According to HISS, HfCu$_{2}$ (space group P6/mmm) has a mean density of states in a window of roughly ±0.4 eV centred on E$_{F}$ of 0.374 states/eV per atom.
According to r2SCAN, HfZrPd2Cu2Al2 (space group P-4m2) has a mean density of states in a window of roughly ±0.4 eV centred on E$_{F}$ of 0.388 states/eV per atom.
According to PBEsol, neutral N in an interstitial position in Sr$_{2}$TiTaO$_{6}$ (space group Fm$\bar{3}$m) (30-atom cell) has a mean density of states in a window of roughly ±0.4 eV centred on E$_{F}$ of 0.300 states/eV per atom.
At the BEEF-vdW level, neutral antisite Fe on the Pt sublattice in Fe$_{3}$Co$_{2}$PtNi$_{6}$ (space group Pmm2) (48-atom cell) shows a mean density of states in a window of roughly ±0.4 eV centred on E$_{F}$ of 0.803 states/eV per atom, a spin polarization near the Fermi level of -57.82 %, a total magnetic moment per cell of 65.74 μB and a maximum atom-resolved spin moment of 2.873 μB.
At the HSE06+D3(BJ) level, Hf$_{2}$NbSe$_{2}$Te$_{4}$ (space group P3m1) shows a mean density of states in a window of roughly ±0.4 eV centred on E$_{F}$ of 0.286 states/eV per atom.
At the vdW-DF3-opt2 level, Ta substituting for Nb (site 1 of 2) in Nb$_{2}$WMo$_{4}$ (space group R3m) (1 in 8) shows a mean density of states in a window of roughly ±0.4 eV centred on E$_{F}$ of 0.524 states/eV per atom.
According to BLYP, neutral antisite Ta on the vanadium sublattice (site 2 of 2) in Ta$_{2}$WV$_{3}$C$_{6}$ (space group C2/m) (24-atom cell) has a mean density of states in a window of roughly ±0.4 eV centred on E$_{F}$ of 0.430 states/eV per atom.
At the LDA level, Hg substituting for Cu (site 1 of 2) in Cu3SbS4 (space group Pmn21) (1 in 12) shows a mean density of states in a window of roughly ±0.4 eV centred on E$_{F}$ of 0.376 states/eV per atom.
According to LDA, Sr$_{2}$RhCoSi$_{2}$ (space group P$\bar{4}$m2) has a mean density of states in a window of roughly ±0.4 eV centred on E$_{F}$ of 0.561 states/eV per atom.
According to PBEsol, Al substituting for Si in V$_{2}$SiO$_{5}$ (space group I4$_{1}$/amd) (1 in 4) (remark: doubtful: the moment doesn't fit the electron count, so bands are partly filled on this k-mesh) has a mean density of states in a window of roughly ±0.4 eV centred on E$_{F}$ of 0.570 states/eV per atom, a spin polarization near the Fermi level of 76.62 %, a total magnetic moment per cell of 13.17 μB and a maximum atom-resolved spin moment of 1.351 μB.
According to rVV10, Sn$_{3}$Se$_{4}$ (space group C2/m) has a mean density of states in a window of roughly ±0.4 eV centred on E$_{F}$ of 0.511 states/eV per atom.
At the rev-vdW-DF2 level, Ca substituting for Ba in BaSn$_{2}$Ge$_{2}$ (space group I4/mmm) (1 in 5) shows a mean density of states in a window of roughly ±0.4 eV centred on E$_{F}$ of 0.439 states/eV per atom.
At the BEEF-vdW level, Y2Au3Al4Sn (space group C222) shows a mean density of states in a window of roughly ±0.4 eV centred on E$_{F}$ of 0.321 states/eV per atom.
According to r2SCAN, Rb$_{2}$NaNbOF$_{5}$ (space group I4mm) (remark: doubtful: the average over energy may be far from the value at the Fermi level itself, and can even change the other way) has a mean density of states in a window of roughly ±0.4 eV centred on E$_{F}$ of 0.281 states/eV per atom.
At the r2SCAN level, BaMg5Al2 (space group Immm) shows a mean density of states in a window of roughly ±0.4 eV centred on E$_{F}$ of 0.394 states/eV per atom.
According to PBEsol, a neutral vacancy on the Au sublattice (site 5 of 5) in Au$_{5}$In$_{6}$Sb$_{4}$ (space group P1) (30-atom cell) has a mean density of states in a window of roughly ±0.4 eV centred on E$_{F}$ of 0.400 states/eV per atom.
At the LDA level, Ba3UFeSe6 (space group R-3c) (remark: not the ground state) shows a mean density of states in a window of roughly ±0.4 eV centred on E$_{F}$ of 0.992 states/eV per atom, a spin polarization near the Fermi level of 34.34 % and a maximum atom-resolved spin moment of 2.769 μB.
According to optB86b-vdW, As substituting for Al (11-fold site) in delta-Pd2Al3 (space group P-3m1) (1 in 27) has a mean density of states in a window of roughly ±0.4 eV centred on E$_{F}$ of 0.253 states/eV per atom.
According to HSE06, La$_{6}$RhSn$_{2}$ (space group P31m) has a mean density of states in a window of roughly ±0.4 eV centred on E$_{F}$ of 1.029 states/eV per atom.
At the LDA level, HfNbSe$_{2}$Te$_{2}$ (space group Cm) (remark: doubtful: the average over energy may be far from the value at the Fermi level itself, and can even change the other way) shows a mean density of states in a window of roughly ±0.4 eV centred on E$_{F}$ of 0.516 states/eV per atom.
At the LAK level, Sn substituting for Si in TaSi$_{2}$ (space group P3$_{1}$12) (1 in 18) shows a mean density of states in a window of roughly ±0.4 eV centred on E$_{F}$ of 0.279 states/eV per atom.
According to r2SCAN+SOC, a neutral vacancy on the La sublattice in La$_{2}$CuZnSi$_{2}$ (space group P$\bar{6}$m2) (24-atom cell) has a mean density of states in a window of roughly ±0.4 eV centred on E$_{F}$ of 0.479 states/eV per atom.
According to optB86b-vdW, Cu substituting for Mn in MnFeSi$_{2}$ (space group Fm$\bar{3}$m) (1 in 8) has a mean density of states in a window of roughly ±0.4 eV centred on E$_{F}$ of 0.637 states/eV per atom.
According to PBEsol, Cu2MnGaSe4 (space group I-42m) has a mean density of states in a window of roughly ±0.4 eV centred on E$_{F}$ of 0.338 states/eV per atom, a spin polarization near the Fermi level of 69.73 % and a maximum atom-resolved spin moment of 3.834 μB.